Simulation summary

r2SCAN+rVV10 run on IrGd4Te3 (No. 217), (100) surface finished: surface energy γ = 0.7 J m-2
r2SCAN meta-GGA run on Al2VGe (No. 139), (111) surface finished: surface energy γ = 1.2 J m-2
r2SCAN meta-GGA run on NbTaO5 (No. 62) finished: bulk modulus B = 114 GPa
r2SCAN meta-GGA run on CaSr2Li4Si2N6 (No. 8) finished: volume per atom = 13 Å³ per atom